SnSi$_{5}$C$_{4}$Ge$_{2}$ [P3m1, no. 156] was studied in GFN1-xTB (tight binding), where its N(E) within ~0.4 eV of E$_{F}$ equals 0.090 states/eV per atom, its polycrystalline shear modulus in the Voigt-Reuss-Hill approximation equals 57.85 GPa, its aggregate Young's modulus Y (VRH) equals 150.5 GPa, its C$_{11}$ equals 210.5 GPa, its C$_{12}$ equals 68.44 GPa and its C$_{13}$ equals 79.55 GPa.

Within DFT-LDA, Na2WO4 [Fd-3m] (+1.6% biaxial strain in the (001) plane) is found to have a calculated minimum direct band gap of 4.602 eV.

Within PET-MAD-S 1.6 (machine-learned potential), Sc$_{2}$AlGaSiO$_{8}$ [Cm, no. 8] (+1% isotropic strain within the (010) plane) is found to have a cell volume per atom of 10.5 Å³ per atom.

Within DFT (PBEsol), intermetallic Ag$_{3}$Cd [P6$_{3}$/mmc, no. 194] (-1% uniaxial strain parallel to [11$\bar{2}$0]) is found to have a calculated E$_{gap}$ of 0.00 eV.

MnZn$_{4}$S$_{5}$ (manganese zinc sulfide) [P6$_{3}$mc, no. 186] was studied in SevenNet-0 (machine-learned potential), where its polycrystalline shear modulus in the Voigt-Reuss-Hill approximation equals 24.78 GPa, its aggregate Young's modulus Y (VRH) equals 65.98 GPa, its E − E(P3m1 order, 20% unlike pairs) equals -0.767 meV per atom, its Poisson's ratio (Voigt–Reuss–Hill average) equals 0.331, its polycrystalline longitudinal sound velocity equals 5.057 km/s and its transverse wave speed c$_{T}$ in a polycrystalline solid equals 2.539 km/s.

Within SevenNet-0 (machine-learned potential), InAlO$_{3}$ (indium aluminum oxide) [R32, no. 155] is found to have a polycrystalline shear modulus in the Voigt-Reuss-Hill approximation of 74.65 GPa, an aggregate Young's modulus Y (VRH) of 196.7 GPa, a C$_{11}$ of 305.9 GPa, a C$_{12}$ of 154.0 GPa, a C$_{13}$ of 111.6 GPa and a C$_{33}$ of 261.7 GPa.

ReSSe [R3m, no. 160] was studied in PBE+D3(BJ), where its formation energy from the elements equals -0.27 eV per atom.

Within r2SCAN meta-GGA, LaYTa$_{2}$O$_{8}$ (lanthanum yttrium tantalum oxide) [C2, no. 5] (-0.75% isotropic strain within the (001) plane) is found to have an E(ε) − E(0) of 0.926 meV per atom and a mean in-plane stress σ$_{∥}$ (positive = tensile) of -1.584 GPa.

Li3N [P6/mmm] (+1% biaxial strain in the (0001) plane) was studied in r2SCAN meta-GGA, where its lowest zone-center optical phonon frequency (negative if imaginary) equals 46.04 cm-1, its average high-frequency dielectric constant equals 5.120 and its orientationally averaged refractive index in the long-wavelength limit equals 2.263. When unstrained Li3N (P6/mmm) is measured, the refractive index is 2.12 (at 589 nm, only one index listed).

BaPbZrNbO$_{6}$ [Pmmm, no. 47] was studied in DFT (PBEsol), where its N(E) within ~0.2 eV of E$_{F}$ equals 0.307 states/eV per atom.

Within DFT (PBEsol), a sheet of GeSSe (remark: doubtful) is found to have an ionization potential of 5.94 eV.

Within r2SCAN meta-GGA, hexagonal Na$_{3}$Sb [P6$_{3}$/mmc, no. 194] (-0.75% isotropic strain within the (0001) plane) is found to have a calculated minimum direct band gap of 1.002 eV. Experimentally, Na3Sb (hexagonal, Na3As type, P63/mmc) has a band gap of 1.1 eV (n-type).

Within DFT (PBEsol), In$_{2}$BN$_{3}$ [P3m1, no. 156] (remark: doubtful: the gap is so narrow that the bands may be inverted) is found to have an electron effective mass of 0.06 m_0.

HfTi$_{2}$MoN$_{4}$ (hafnium titanium molybdenum nitride) [P3m1, no. 156] (under 1.5 GPa) was studied in SCAN, where its N(E) within ~0.2 eV of E$_{F}$ equals 0.541 states/eV per atom.

Ge$_{5}$Si$_{9}$ [R3m, no. 160] (-0.75% uniaxial strain parallel to [0001]) was studied in GFN1-xTB (tight binding), where its cell volume per atom equals 22.7 Å³ per atom.

Within PBE+U, La$_{3}$V$_{5}$SnO$_{14}$ (lanthanum vanadium tin oxide) [C2, no. 5] is found to have a cell volume per atom of 14.1 Å³ per atom.